Computed values

Within DFT (r2SCAN), chlorine substituting for oxygen next to nitrogen substituting for oxygen in monoclinic zirconia (space group #14) (net charge 0, at one O lattice position having 3 Zr atoms 2.05 to 2.16 Å away and another having 4 Zr atoms 2.15 to 2.27 Å away) is found to have a Q_Zr (Bader, single atom at r = 3.6 Å from the defect centre) of 2.60 e, a Q_O (Bader, single atom at r = 3.6 Å from the defect centre) of -1.35 e, a net Bader charge of one oxygen atom located 3.7 Å from the center of the defect, for the lower-valued of 2 kinds of site there of -1.36 e, a Bader charge of one O atom 3.7 Å from the defect center (higher value of the 2 types at that distance) of -1.30 e, a mean net Bader charge of 2 oxygen atoms located 3.9 Å from the center of the defect (algebraically lower of 2 site types there) of -1.35 e and a Bader charge of one O atom 3.9 Å from the defect center (higher value of the 2 types at that distance) of -1.30 e.